## hydroxylated monoclinic HfO2 (001) facet with 7.6 μ-OH groups per nm², surface Hf atom (bonded to 6 O, and to Cl of the adsorbate; 1.1 Å below the adsorbate-free surface's top heavy atom) beside intact adsorbed BCl3, at a coverage of 0.95/nm²
HSE06 ΔSCF on r²SCAN+rVV10 geometries results
remark: its lab check passed, but had no case like this; its calibration, in a metal, may not carry over; less sure for a transition metal in a compound
BE(Hf 4f7/2) relative to E_vac of the surface prior to adsorption (single-line experimental calibration): 21.85 eV